Simulation summary

- SbSiTe3 (R-3, no. 148): diffusion Monte Carlo on cohesion (with LDA's fixed nodes, against r²SCAN) diffusion Monte Carlo correction to the cohesive energy 0.03 eV/atom
- epsilon-diindium trisulfide: HSE06 calculated bandgap energy 1.46 eV [experimental value: In2S3 (β, I41/amd): band gap 2.0 eV (direct)]
- ordered TiIn0.8Al0.2(110) surface (P4/mmm, no. 123): PBEsol γ_surf 1.46 J m-2
- Cs2Pt3Se4 (Fmmm, no. 69), light: 520, lifetime: 1, gap: HSE06, bands: semilocal, shift: -0.17: AMSET (on r²SCAN's bands) (remark: with an input set by hand) electron drift mobility in the PV cell 7.7 cm2/V·s, hole mobility μ_p in the solar cell 5.4 cm2/V·s
- BaCu4S3 (Pnma, no. 62): HSE06 calculated bandgap energy 1.68 eV
- A15 Ti3Ir: PBEsol heat of formation -0.58 eV/atom
- La3Ni4Ga4 (I-43m), (332) surface: r2SCAN γ_surf 1.30 J m-2
- CaCu2P2 (I4/mmm), element: P: r2SCAN average screening-induced shift of the phosphorus 2p3/2 level -0.05 eV
- In5P3S3 (Pmm2, no. 25): r²SCAN+rVV10 density 4.39 g/cm^3, energy relative to competing phases 42 meV/atom, cohesive energy E_c 3.51 eV/atom
- Ag2SiS3 (P21/c): r²SCAN+rVV10 (remark: the crystal is unstable) reaction energy for loss of solid sulfur 0.48 eV per S atom
- α-gallium(III) phosphate(01-12) surface (P3_121, no. 152): r2SCAN valence band maximum below the vacuum level 8.28 eV
- FePd6Bi(111) surface (P4/mmm, no. 123): r2SCAN WF 4.49 eV